Calculated properties

amorphous SiO2 with 4.1 Si-CH3 per nm², reaction MoOCl4 → MoOCl4* (with its Mo=O added across a bond of the surface's Si, which opens), 1.45 nm² cell, gas at 10 Pa by transition-state theory on rev-vdW-DF2//r2SCAN+rVV10 (remark: this method missed its lab check on sticking probabilities; an unconfirmed saddle; may include the release of crowding strain; one patch of a glass that a learned potential made; the product can fall back, so it assumes a further step that takes 1 s; the slab may have a lower form; with estimated vibrations) → log10 of the net rate per site in s⁻¹, ignoring competing reactions (150 °C) -19.6, log10 of the net rate per site in s⁻¹, ignoring competing reactions (250 °C) -18.4, log10 of the net rate per site in s⁻¹, ignoring competing reactions (350 °C) -17.6, log10 of the net rate per site in s⁻¹, ignoring competing reactions (450 °C) -17.0